Calculated properties

Q: What does DFT (PBEsol) give for Gd/Ta co-substituted Pca2₁ HfO2 (Gd on 6.25% of cation sites, Ta on 6.25% of cation sites) (fully relaxed, one Hf28Gd2Ta2O64 SQS, uniform shift-across (SA) switching path through Pbcm, O passing through the cation planes) (remark: the same calculation in r2SCAN+rVV10 missed its lab check; real films switch at far lower fields)?
A: The intrinsic coercive field for forward switching, from the steepest slope of the energy path is 18.3 MV/cm and the homogeneous-switching coercive field from the path's steepest slope, backward is 18.2 MV/cm.

Task: estimate the DFT-LDA result for polar orthorhombic (Pca21) HfO2 with In on 6.25% of the cation sites and compensating vacancies on 1.56% of the O sites (stress-free, one quasi-random Hf30In2O63 cell, uniform polarization reversal with oxygen crossing the cation planes, through Pbcm) (remark: the same calculation in r2SCAN+rVV10 missed its lab check; real films switch at far lower fields).
Answer: intrinsic coercive field for forward switching, from the steepest slope of the energy path 21.1 MV/cm and homogeneous-switching coercive field from the path's steepest slope, backward 18.7 MV/cm

Task: estimate the DFT-LDA result for Pca21-phase ZrO2 doped with 6.25% Al and 3.12% Ce (cation-site basis) and containing 1.56% compensating O vacancies (O-site basis) (zero stress, single Zr29Al2CeO63 SQS cell, homogeneous polarization switching with polar and spacer layers interchanged) (remark: the same calculation in r2SCAN+rVV10 missed its lab check; real films switch at far lower fields).
Answer: intrinsic coercive field for forward switching, from the steepest slope of the energy path 7.9 MV/cm and homogeneous-switching coercive field from the path's steepest slope, backward 6.1 MV/cm

Q: What does r2SCAN+rVV10 give for Pca21-phase Hf0.5Zr0.5O2 doped with 6.25% Y and 3.12% Ge (cation-site basis) and containing 1.56% compensating O vacancies (O-site basis) (zero pressure, single Zr15Hf14Y2GeO63 SQS realization, uniform (no nucleation or domain walls) switching through the tetragonal phase) (remark: this method missed its lab check; real films switch at far lower fields)?
A: The intrinsic coercive field for forward switching, from the steepest slope of the energy path is 8.3 MV/cm and the homogeneous-switching coercive field from the path's steepest slope, backward is 6.2 MV/cm.

Task: estimate the r2SCAN meta-GGA result for Ga/Nb co-substituted Pca2₁ ZrO2 (Ga on 6.25% of cation sites, Nb on 6.25% of cation sites) (zero pressure, single Zr28Ga2Nb2O64 SQS realization, uniform (no nucleation or domain walls) switching through the tetragonal phase) (remark: the same calculation in r2SCAN+rVV10 missed its lab check; real films switch at far lower fields).
Answer: intrinsic coercive field for forward switching, from the steepest slope of the energy path 4.4 MV/cm and homogeneous-switching coercive field from the path's steepest slope, backward 5.3 MV/cm

Task: estimate the r2SCAN+rVV10 result for Ga/Ta co-substituted Pca2₁ Hf0.5Zr0.5O2 (Ga on 12.5% of cation sites, Ta on 12.5% of cation sites) (zero pressure, single Hf12Zr12Ga4Ta4O64 SQS realization, uniform (no nucleation or domain walls) switching through the tetragonal phase) (remark: this method missed its lab check; the tetragonal structure is distorted; real films switch at far lower fields).
Answer: intrinsic coercive field for forward switching, from the steepest slope of the energy path 6.3 MV/cm and homogeneous-switching coercive field from the path's steepest slope, backward 36.0 MV/cm

Q: What does r2SCAN+rVV10 give for Ce-doped polar orthorhombic Hf0.5Zr0.5O2 (Pca2₁) with Ce on 9.38% of cation sites (zero pressure, single Zr15Hf14Ce3O64 SQS realization, uniform (no nucleation or domain walls) switching through the tetragonal phase) (remark: this method missed its lab check; real films switch at far lower fields)?
A: The intrinsic coercive field for forward switching, from the steepest slope of the energy path is 11.0 MV/cm and the homogeneous-switching coercive field from the path's steepest slope, backward is 10.5 MV/cm.

Task: estimate the r2SCAN+rVV10 result for polar orthorhombic (Pca21) ZrO2 with Y on 6.25% of the cation sites, compensating vacancies on 1.56% of the O sites and uncompensated vacancies on 1.56% of the O sites (stress-free, one quasi-random Zr30Y2O62 cell, uniform polarization reversal through the tetragonal structure) (remark: this method missed its lab check; real films switch at far lower fields).
Answer: intrinsic coercive field for forward switching, from the steepest slope of the energy path 7.7 MV/cm and homogeneous-switching coercive field from the path's steepest slope, backward 5.5 MV/cm

Task: estimate the DFT-LDA result for wz-GaN with a cation-site Er concentration of 33.3% (stress-free, single Ga32Er16N48 special quasirandom structure, collective polarization reversal through the hexagonal-BN-like intermediate) (remark: the same calculation in r2SCAN+rVV10 missed its lab check; real films switch at far lower fields).
Answer: intrinsic coercive field for forward switching, from the steepest slope of the energy path 22.0 MV/cm and homogeneous-switching coercive field from the path's steepest slope, backward 22.2 MV/cm

Q: What does r2SCAN meta-GGA give for Sn-doped polar orthorhombic Hf0.5Zr0.5O2 (Pca2₁) with Sn on 6.25% of cation sites (zero stress, single Hf15Zr15Sn2O64 SQS cell, homogeneous polarization switching with polar and spacer layers interchanged) (remark: the same calculation in r2SCAN+rVV10 missed its lab check; another path to the same state is lower; real films switch at far lower fields)?
A: The intrinsic coercive field for forward switching, from the steepest slope of the energy path is 11.5 MV/cm and the homogeneous-switching coercive field from the path's steepest slope, backward is 11.2 MV/cm.

Task: estimate the r2SCAN+rVV10 result for vacancy-compensated Ba-doped Pca2₁ HfO2, Ba on 3.12% of cation sites and vacancies on 1.56% of O sites ((001) layer under equibiaxial strain of -2%, one Hf31BaO63 special quasi-random cell, domain-wall-free polarization reversal through the tetragonal phase) (remark: this method missed its lab check; the tetragonal structure is distorted; real films switch at far lower fields).
Answer: intrinsic coercive field for forward switching, from the steepest slope of the energy path 24.6 MV/cm and homogeneous-switching coercive field from the path's steepest slope, backward 10.8 MV/cm

Task: estimate the DFT-LDA result for Ce-doped polar orthorhombic HfO2 (Pca2₁) with Ce on 9.38% of cation sites (zero pressure, single Hf29Ce3O64 SQS realization, uniform (no nucleation or domain walls) switching through the tetragonal phase) (remark: the same calculation in r2SCAN+rVV10 missed its lab check; real films switch at far lower fields).
Answer: intrinsic coercive field for forward switching, from the steepest slope of the energy path 14.8 MV/cm and homogeneous-switching coercive field from the path's steepest slope, backward 13.7 MV/cm

Task: estimate the r2SCAN meta-GGA result for w-Al0.67Sc0.33N:(Ca,O) with Ca substituting 4.17% of cations and O substituting 4.17% of anions (stress-free, single Al30Sc16Ca2N46O2 special quasirandom structure, collective polarization reversal through the hexagonal-BN-like intermediate) (remark: the same calculation in r2SCAN+rVV10 missed its lab check; real films switch at far lower fields).
Answer: intrinsic coercive field for forward switching, from the steepest slope of the energy path 13.0 MV/cm and homogeneous-switching coercive field from the path's steepest slope, backward 14.2 MV/cm

Q: What does r2SCAN meta-GGA give for vacancy-compensated Nd-doped Pca2₁ ZrO2, Nd on 6.25% of cation sites and vacancies on 1.56% of O sites (zero stress, single Zr30Nd2O63 SQS cell, homogeneous polarization switching with polar and spacer layers interchanged) (remark: the same calculation in r2SCAN+rVV10 missed its lab check; real films switch at far lower fields)?
A: The intrinsic coercive field for forward switching, from the steepest slope of the energy path is 7.6 MV/cm and the homogeneous-switching coercive field from the path's steepest slope, backward is 3.7 MV/cm.

Q: What does r2SCAN meta-GGA give for wurtzite GaN with Ca on 4.17% of the cation sites and Si on 4.17% of the cation sites (stress-free, one quasi-random Ga44Ca2Si2N48 cell, uniform polarization reversal through the layered hexagonal structure) (remark: the same calculation in r2SCAN+rVV10 missed its lab check; real films switch at far lower fields)?
A: The intrinsic coercive field for forward switching, from the steepest slope of the energy path is 42.0 MV/cm and the homogeneous-switching coercive field from the path's steepest slope, backward is 42.5 MV/cm.

Q: What does r2SCAN+rVV10 give for polar orthorhombic (Pca21) ZrO2 with Ti on 6.25% of the cation sites ((001) film at -3% biaxial strain, one quasi-random Zr30Ti2O64 cell, uniform polarization reversal with the polar and spacer layers swapping roles) (remark: this method missed its lab check; real films switch at far lower fields)?
A: The intrinsic coercive field for forward switching, from the steepest slope of the energy path is 12.7 MV/cm and the homogeneous-switching coercive field from the path's steepest slope, backward is 12.7 MV/cm.

Q: What does r2SCAN+rVV10 give for vacancy-compensated Y-doped Pca2₁ ZrO2, Y on 6.25% of cation sites and vacancies on 1.56% of O sites ((111) layer under equibiaxial strain of +2%, one Zr30Y2O63 special quasi-random cell, domain-wall-free polarization reversal through the tetragonal phase) (remark: this method missed its lab check; the tetragonal structure is distorted; real films switch at far lower fields)?
A: The intrinsic coercive field for forward switching, from the steepest slope of the energy path is 6.5 MV/cm and the homogeneous-switching coercive field from the path's steepest slope, backward is 4.0 MV/cm.

Task: estimate the r2SCAN meta-GGA result for vacancy-compensated Mg-doped Pca2₁ HfO2, Mg on 3.12% of cation sites and vacancies on 1.56% of O sites (ε = +1% (biaxial), (111) film, Hf31MgO63 SQS supercell, uniform P reversal, spacer and polar layers trading places) (remark: the same calculation in r2SCAN+rVV10 missed its lab check; another path to the same state is lower; real films switch at far lower fields).
Answer: intrinsic coercive field for forward switching, from the steepest slope of the energy path 12.4 MV/cm and homogeneous-switching coercive field from the path's steepest slope, backward 9.6 MV/cm

Task: estimate the DFT (PBEsol) result for wz-Al0.75Sc0.25N with a cation-site La concentration of 8.33% ((0001) layer under equibiaxial strain of +2%, one Al32Sc12La4N48 special quasi-random cell, domain-wall-free polarity inversion through the h-BN-like layered structure) (remark: the same calculation in r2SCAN+rVV10 missed its lab check; real films switch at far lower fields).
Answer: intrinsic coercive field for forward switching, from the steepest slope of the energy path 18.0 MV/cm and homogeneous-switching coercive field from the path's steepest slope, backward 16.8 MV/cm

Q: What does r2SCAN meta-GGA give for wz-GaN with a cation-site Sc concentration of 12.5% (stress-free, single Ga42Sc6N48 special quasirandom structure, collective polarization reversal through the hexagonal-BN-like intermediate) (remark: the same calculation in r2SCAN+rVV10 missed its lab check; real films switch at far lower fields)?
A: The intrinsic coercive field for forward switching, from the steepest slope of the energy path is 33.7 MV/cm and the homogeneous-switching coercive field from the path's steepest slope, backward is 33.4 MV/cm.

Task: estimate the DFT (PBEsol) result for wz-AlN with a cation-site Sc concentration of 27.1% ((0001) layer under equibiaxial strain of 0%, one Al35Sc13N48 special quasi-random cell, domain-wall-free polarity inversion through the h-BN-like layered structure) (remark: the same calculation in r2SCAN+rVV10 missed its lab check; real films switch at far lower fields).
Answer: intrinsic coercive field for forward switching, from the steepest slope of the energy path 22.8 MV/cm and homogeneous-switching coercive field from the path's steepest slope, backward 22.5 MV/cm

Task: estimate the DFT-LDA result for polar orthorhombic (Pca21) ZrO2 (coherent (nucleation-free) switching via the tetragonal phase, (001) film, +1% biaxial strain) (remark: the same calculation in r2SCAN+rVV10 missed its lab check; real films switch at far lower fields).
Answer: intrinsic coercive field for forward switching, from the steepest slope of the energy path 10.9 MV/cm and homogeneous-switching coercive field from the path's steepest slope, backward 11.0 MV/cm

Q: What does r2SCAN+rVV10 give for Sn-doped polar orthorhombic (Pca2_1) Hf0.5Zr0.5O2 with Sn on 6.25% of the cation sites and uncompensated vacancies on 3.12% of the O sites (zero pressure, single Hf15Zr15Sn2O62 SQS realization, uniform (no nucleation or domain walls) switching through the tetragonal phase) (remark: this method missed its lab check; the tetragonal structure is distorted; real films switch at far lower fields)?
A: The intrinsic coercive field for forward switching, from the steepest slope of the energy path is 11.1 MV/cm and the homogeneous-switching coercive field from the path's steepest slope, backward is 4.7 MV/cm.

Task: estimate the r2SCAN+rVV10 result for Pca21-phase Hf0.5Zr0.5O2 doped with 3.12% La and 3.12% Y (cation-site basis) and containing 1.56% compensating O vacancies (O-site basis) (zero stress, single Hf15Zr15LaYO63 SQS cell, homogeneous polarization switching with polar and spacer layers interchanged) (remark: this method missed its lab check; another path to the same state is lower; real films switch at far lower fields).
Answer: intrinsic coercive field for forward switching, from the steepest slope of the energy path 16.4 MV/cm and homogeneous-switching coercive field from the path's steepest slope, backward 14.2 MV/cm